| formula | symmetry | case | theory | remark | result |
|---|---|---|---|---|---|
| MoIr8 | - | (100) film, about 8 Å thick ({110} on the underlying cubic axes), with Pd for the outermost Ir | HSE06 hybrid DFT | - | calculated band gap 0.0 eV |
| NiS$_{2}$ | - | film, in (100) orientation,, ca. 9 Å thick | BLYP | - | work function 4.9 eV |
| Co3Ir3Cu2Al6 | Pm | - | GGA-PBEsol | - | density 9.440 g/cm³; mean distance to the nearest neighbour 2.523 Å; lattice constant a 4.643 Å; lattice constant b 2.729 Å; lattice constant c 14.57 Å; β of the conventional cell 96.57 ° |
| SnPb$_{4}$SSe$_{4}$ | R3m | - | revTPSS | doubtful: it includes the strain energy of another functional's geometry | formation energy -0.6 eV per atom |
| Cu$_{2}$La$_{2}$Mg | P4/mbm | V$_{\mathrm{Cu}}$[0] center, 30 atoms per supercell, pure elements as reference | r2SCAN meta-GGA | - | formation energy 0.5 eV |
| LaCdGa2Al4 | P4/mmm | - | r2SCAN meta-GGA | - | density of states within about 0.4 eV of the Fermi level 0.336 states/eV per atom |
| Al$_{5}$P$_{4}$Sb | Imm2 | - | GGA-PBEsol | - | hole mass (harmonic mean over directions) 0.338 m_e; shear modulus (Hill average) 41.47 GPa; Young's modulus (Hill average) 105.7 GPa; highest zone-centre vibration of the computed cell 436.9 cm⁻¹; Poisson's ratio (Hill average) 0.275; Vickers hardness (empirical estimate) 6.261 GPa |
| FrNbF6 | R-3 | - | HSE06 hybrid DFT | - | calculated band gap 7.6 eV |
| Ti$_{2}$Hf$_{3}$Ge$_{3}$ | P6$_{3}$/mcm | Ge$_{\mathrm{i}}$[0] center, supercell of 32 atoms | r2SCAN meta-GGA | - | density of states within about 0.4 eV of the Fermi level 0.493 states/eV per atom |
| SnReMo$_{2}$S$_{8}$ | Cm | Sb$_{\mathrm{Mo}}$ center, 1 out of 4 | rVV10 | doubtful: it relaxed to a cell whose proportions differ from the given one's by over 8% | density of states within about 0.4 eV of the Fermi level 0.280 states/eV per atom |
| α-SnSe | Pnma | 2D sheet, 3-layer slab | rev-vdW-DF2 | - | electron effective mass 0.13 electron masses |
| Ba3Hg10In | C2/m | Au substituting for Hg (10-fold site), 1 in 20 | r²SCAN+SOC | - | density of states within about 0.4 eV of the Fermi level 0.489 states/eV per atom |